DFT (PBEsol) gives scandium bismuth iron oxide (ScBi2FeO6) (R3) (+1.2% uniaxial strain along [0001]) (remark: doubtful) a mean electron mass of 3.40 electron masses.
WC gives tungsten molybdenum oxide (WMoO6) (P2_1) (remark: doubtful) a mean electron mass of 0.54 electron masses.